Calculated properties

| Formula | Symmetry | System | Functional | Remark | Highest Γ-point phonon frequency [cm^-1] |
|---|---|---|---|---|---|
| BiSbAs2 | R3m | under uniaxial strain of +1% in the [1-100] direction | r2SCAN+D3(BJ) | without LO-TO splitting | 217 |
| MoSi2-type Ti2Pd | I4/mmm | -1.5% uniaxial strain along [100] | DFT-PBEsol | without LO-TO splitting | 319 |
| NbAgCo4 | F-43m | - | HSEsol | doubtful; without LO-TO splitting | 389 |
| ordered In0.2Ga0.8Sb | I-4m2 | - | DFT-r2SCAN | without LO-TO splitting | 223 |
| Hg3ZnSe2Te2 | Amm2 | - | PET-OMAD-S (machine-learned potential) | without LO-TO splitting | 171 |
| Mg2NaAlTe4 | I-42m | - | DFT-r2SCAN | without LO-TO splitting | 309 |
| SrAuF5 | P-1 | - | DFT-PBEsol | without LO-TO splitting | 582 |
| RbAgTe | P4/nmm | - | DFT-r2SCAN | without LO-TO splitting | 109 |
| LaPdSi | P-6m2 | under uniaxial strain of -1.2% in the [1-100] direction | DFT-PBEsol | without LO-TO splitting | 315 |
| TiSi4C5 | P3m1 | - | SevenNet-0 (machine-learned potential) | without LO-TO splitting | 844 |
| Sr6ZrO8 | Fm-3m | pressurized to 6 GPa | DFT-r2SCAN | without LO-TO splitting | 589 |
| NiCuIn4 | P4/mmm | - | DFT-HSE06 | without LO-TO splitting | 187 |
| LiGaSeS | I212121 | - | rev-vdW-DF2 | without LO-TO splitting | 376 |
| Mo2Cr3Fe | R-3m | under uniaxial strain of -1.5% in the [11-20] direction | DFT-PBEsol | without LO-TO splitting | 399 |
| Li2GeN2 | I4/mmm | - | PET-OMat-S (machine-learned potential) | without LO-TO splitting | 919 |
| YInS2 | P63/mmc | - | MACE-MPA-0 (machine-learned potential) | without LO-TO splitting | 286 |
| AuCuAsO4 | I-4 | - | MACE-MPA-0 (machine-learned potential) | without LO-TO splitting | 688 |
| Cd3HgSTe3 | P3m1 | -0.5% uniaxial strain along [11-20] | SOGGA11 | without LO-TO splitting | 256 |
| Cu2GeTe3 | Imm2 | - | DFT-r2SCAN | without LO-TO splitting | 220 |
| SrNiF6 | R-3m | - | DFT (LDA) | without LO-TO splitting | 654 |
| PbSn5Te6 | C2/m | - | DFT-r2SCAN | without LO-TO splitting | 118 |
| antiperovskite Co3PdN | - | - | BEEF-vdW | without LO-TO splitting | 548 |
| BaMg2P2O8 | R-3 | - | DFT-r2SCAN | without LO-TO splitting | 1172 |
| Be2Mg2STe3 | P-4m2 | - | MACE-MPA-0 (machine-learned potential) | without LO-TO splitting | 466 |